Calculated properties

single Mn atom adsorbed on Nb(110) by DFT (PBEsol) (remark: the same calculation in r2SCAN+rVV10 missed its lab check on metal adatoms) → energy change on adsorbing an isolated atom on the surface (negative if bound) -3.424 eV
single Co adatom on Cl-covered Cu(100) (θ_Cl = 0.25 ML) by DFT (PBEsol) (remark: the same calculation in r2SCAN+rVV10 missed its lab check on metal adatoms; the added element's arrangement is assumed) → energy change on adsorbing an isolated atom on the surface (negative if bound) -4.134 eV
isolated Ag adatom on Ta(110) under 1.5% biaxial compressive strain by r2SCAN+rVV10 (remark: this method missed its lab check on metal adatoms) → energy change on adsorbing an isolated atom on the surface (negative if bound) -3.488 eV
lone Y adatom on bare anatase TiO₂(101) by rev-vdW-DF2 (remark: the same calculation in r2SCAN+rVV10 missed its lab check on metal adatoms; the adatom is metastable, as it's lower once it enters or rearranges the surface) → energy change on adsorbing an isolated atom on the surface (negative if bound) -6.201 eV